Calculated properties

compound & symmetry & case & theory & minimum direct energy gap Eg from HSE06-based G₀W₀ [eV] & G0W0 offset of the lowest direct gap above the band gap (HSE06 starting point) [eV] \\
\hline
AgTaO3 & R-3c & start: HSE06 & G0W0 from HSE06 & 4.10 & 0.09 \\